Computed values

Compound & measured & Functional & D$_{calc}$ [g/cm^3] & Average nearest-neighbor distance [Å] & Lattice parameter a [Å] & Pt–neighbour distance averaged over the 12 closest atoms [Å] \\
\hline
Cu3Au-type Ni$_{3}$Pt & a = 3.67 Å (cP4) & GGA-PBE & 12.63 & 2.584 & 3.654 & 2.584 \\